Calculated properties

individual Pb atom on a free-standing 1H-WS2 membrane with a defect cut from its upper face by removing one W and three S atoms bonded to it, relaxed adsorption geometry, approach from above / r²SCAN+rVV10 / d_min(Pb–S): 2.94 Å